{"compound": "bare Mo(110)", "system": "Br atom (bonded to 3 Mo of the surface; one of 3 alike) of reacted SiBr4 (split into BrSi (on Mo) and 3 × Br (on Mo)), coverage 0.89 per nm²", "method": "r2SCAN ΔSCF on r2SCAN+rVV10 geometries", "remark": "its lab check passed, but had no case like this; other products may be lower", "Br 3d5/2 binding energy (referenced to the Fermi level, calibrated to one measured line) [eV]": 69.65}
{"compound": "bare W(110) surface", "system": "Br atom (in Br2Ti; bonded to Ti, and to W of the surface; one of 2 alike) of reacted TiBr4 (split into Br2Ti (on W) and 2 × Br (on W)), adsorbate coverage of 0.88 per nm²", "method": "RPBE ΔSCF on r2SCAN+rVV10 geometries", "remark": "its lab check passed, but had no case like this; other products may be lower", "Br 3d5/2 binding energy (referenced to the Fermi level, calibrated to one measured line) [eV]": 69.39}